DFT results

Ir atom dissolved interstitially in amorphous Ga₂O₃, q = +2, midgap Fermi level, mean over the most stable site in each supercell by r2SCAN+rVV10 on r2SCAN geometries (remark: not checked against measurements; a learned potential made the glass; charge or spin leaves the guest in some cells; the glass settled further in some cells) => solution energy referenced to bulk Ir 1.35 eV, E_sol (ref. free Ir atom) -6.23 eV
heterostructure of monolayer SnS₂ on polar monolayer CuBiP₂S₆, √3×√3 supercell stacked on 1×1 with a 30° rotation, lattice mismatch taken up by the polar layer, whose dipole points away from the SnS₂ on its side without Cu by r2SCAN+rVV10 (remark: not checked against measurements) => valence band offset (VBO) of SnS₂ measured upward from the polar layer's valence band edge -0.690 eV, vacuum-aligned VBM of SnS₂ (vacuum taken below the polar layer) -6.790 eV, conduction band offset of SnS₂ relative to the polar layer -1.026 eV, conduction-band minimum (CBM) energy of SnS₂, with the vacuum level below the polar layer set to zero -4.819 eV
pristine W(100), one impact of a neutral 25 eV He atom, normal incidence, impact parameters 1.86 Å and 1.99 Å to two topmost W atoms, T = 0 K by r²SCAN (remark: not checked against measurements; one trajectory, not a mean) => ΔE_lasting = E(relaxed slab with He) + E(whatever left it, at rest) − E(untouched slab) − E(free He) 6.17 eV
reaction SiH₃N(CH₃)₂* → N(CH₃)₂* + SiH₃* on Ni/Si-terminated NiSi(111) precovered with 0.6 iPr-dad per nm², 1.54 nm² cell, iPr-dad: 1,4-diisopropyl-1,4-diazabutadiene by rev-vdW-DF2 => dTS(N-Si), breaking bond 2.55 Å, transition-state imaginary-mode wavenumber with immobile slab atoms, sign dropped 23 cm^-1, net adsorbate charge at the transition state from Bader analysis -0.74 e, zero-point energy correction to the forward activation energy -0.02 eV
luzonite Ga3AlAs4 in P-43m, C on Al's site, an ordered alloy by HSE (remark: this method missed its lab check) => maximum stable charge state 1 e, lowest thermodynamically stable charge state -1 e
cubic RuTi in Pm-3m, No. 221, V_Ti–F complex, F surrounded by 1 Ru and 4 Ti, one Ru atom transferred from the Ru to the Ti sublattice by r2SCAN+rVV10 on rescaled r2SCAN geometries (remark: not checked against measurements) => binding energy of interstitial fluorine to the vacancy excluding ZPE (positive for attraction) 2.37 eV, zero-point-corrected vacancy binding energy E_bind of interstitial F (ZPE from r2SCAN, positive when binding is favorable) 2.37 eV
α-quartz SiO₂(0001) with 9.7 geminal silanols per nm², 9.7 per nm² of which had OH swapped for Cl, recoil ejection of SiCl3 from the surface, single 15.58 eV recoil event, entire SiCl₃ fragment knocked perpendicularly away from the surface, initially held by 1 Si–O bond with its Si atom 1.94 Å lower than the highest atom, lateral cell area 1.44 nm², 0 K by r2SCAN molecular dynamics => normal translational energy of SiCl₃ at t = 218.84 fs 0.63 eV, normal translational energy of SiCl₃ at t = 269.05 fs 0.72 eV, normal translational energy of SiCl₃ at t = 317.05 fs 0.79 eV, normal translational energy of SiCl₃ at t = 364.71 fs 0.81 eV, normal translational energy of SiCl₃ at t = 409.71 fs 0.86 eV
perovskite CaTiO3 with 4 Bi for Ca and 4 Sc for Ti in 8 formula units, one quasi-random cell, stress-free by LDA (remark: not checked against measurements; the perovskite cell's tilts and polarity may come from its cation order) => formation energy relative to 0.5 perovskite CaTiO₃ + 0.5 perovskite BiScO₃ 113.8 meV per formula unit
monoclinic HfO₂ in P2₁/c, No. 14, Nb_Hf-Y_Hf associate, charge -1, spin 1/2, about C1 symmetry, nucleus: O with 1 Nb at 2.02 Å and 2 Hf at 2.07 to 2.12 Å, 2.02 Å from the atom with the most spin by HSE => ¹⁷O isotropic hyperfine coupling constant 3.60 MHz, ¹⁷O dipolar hyperfine coupling T (A∥ = a_iso + 2T) -3.77 MHz, net unpaired spin inside the atomic Voronoi polyhedron 0.031 electrons, p-orbital spin population in the atom's PAW sphere 0.004 electrons
amorphous Ga-Zn mixed oxide with a molar Ga-to-Zn ratio of 1:1, Zn atom (bonded to 4 O; 3.92 Å from the defect) at an O vacancy (charge +2; the missing O was bonded to 1 Ga and 3 Zn; nearest metals Ga at 2.1 Å, Zn at 2.2 Å, Zn at 2.3 Å, Zn at 2.4 Å and Zn at 3.7 Å) by LAK on r2SCAN geometries (remark: such values missed their lab check; a learned potential made the glass) => ⁶⁷Zn quadrupole coupling constant (C_Q) -10.4 MHz
wurtzite GaN, Fe_Ga-Zn_Ga associate, lowest formation energy configuration for each q by r²SCAN (remark: its two charges lie on unlike sites or axes; not checked against measurements) => (0/−) defect level above the top of the valence band 0.65 eV, linear pressure coefficient of ε(0/-1) − E_VBM 8 meV/GPa, d(EC − ET)/dp, 0/-1 level 27 meV/GPa
C in Fd-3m, O on C's site next to a vacancy of C, net spin 0 μB at charge +2 and 1 μB at charge +1 by DD-r2SCAN (remark: may be a broken-symmetry spin state; such values missed their lab check) => vertical optical emission energy, conduction band to defect, charge +2 before capture 5.27 eV, vertical absorption energy for exciting an electron from the defect at charge +1 to the conduction band 5.52 eV, vertical emission energy for radiative hole capture at charge state +1 0.07 eV, Franck-Condon photoionization energy for hole release from charge +2 0.32 eV
hydrogen interstitial (H_i) in amorphous In-W oxide with In:W = 5:1, simulation cell of 165 atoms, sample ID 5 by r2SCAN + transition-state theory (remark: a learned potential made the glass; the activation energy is too high, to judge by measurements on In-Ga-Zn oxides) => log10 D_eff [cm²/s] (T = 100 °C, EF = CBM, trapping at q = -1) -15.4, log10 D_eff [cm²/s] (T = 200 °C, EF = CBM, trapping at q = -1) -12.6, log10 D_eff [cm²/s] (T = 300 °C, EF = CBM, trapping at q = -1) -10.8, log10 D_eff [cm²/s] (T = 400 °C, EF = CBM, trapping at q = -1) -9.5
GaP in F-43m, recoiling Ga atom, bonded to 4 P, 144-atom cell at 0 K, kicked along [0.27 -0.77 1], 48° from pointing at a bonded neighbour, on a line that passes 0.9 Å from the Ga atom 3.8 Å ahead, one trajectory after a recoil of 13.1 eV by HSE06 on r2SCAN geometries (remark: not checked against measurements) => total formation energy of the relaxed residual defects 6.54 eV
am-Ga₂O₃, O atom (bonded to 3 Ga; 3.27 Å from the defect) at an O vacancy (charge +2; the missing O was bonded to 3 Ga; nearest metals Ga at 1.9 Å, Ga at 2.1 Å, Ga at 2.4 Å, Ga at 3.5 Å and Ga at 3.5 Å) by r²SCAN (remark: such values missed their lab check; a learned potential made the glass) => oxygen-17 quadrupolar coupling C_Q 3.78 MHz, quadrupole asymmetry parameter η 0.59
PtAl2 in Fm-3m, Sc migration by the vacancy mechanism, on Al's site, paired with a vacancy of Al by RPBE on r2SCAN geometries (remark: not checked against measurements) => Eb(solute–vacancy), with Eb > 0 for attraction 0.18 eV